{"compound": "AgNa3O", "space_group": "Pm-3m", "method": "GGA-PBEsol", "formation energy per atom [eV/atom]": -0.6}
{"compound": "Al3PN2", "space_group": "Cmc2_1", "method": "GGA-PBEsol", "formation energy per atom [eV/atom]": -1.1}